## Sc₄Ag₂NiAl (R3̄m, #166)
DFT (r2SCAN) results
stiffness matrix element C33: 170.3 GPa
stiffness matrix element C44: 34.39 GPa
Voigt-Reuss-Hill Poisson ratio ν_VRH: 0.332
longitudinal sound velocity vl (polycrystalline): 5.114 km s⁻¹
polycrystalline transverse sound velocity: 2.562 km s⁻¹
elastic Debye temperature θD: 322.0 K